Computed values

AuMoHf2 in P4/mmm, tetragonal
functional: PET-OMat-S (machine-learned potential)
V/N: 18.9 A^3/atom

PbGeTe4 in I422, +1% biaxial strain in the (001) plane
functional: OFR2
V/N: 30.3 A^3/atom